Crystal; Symmetry; Theory; Atomic volume [Å³/atom]
In3Ga2B2N7; R3m; r²SCAN; 11.6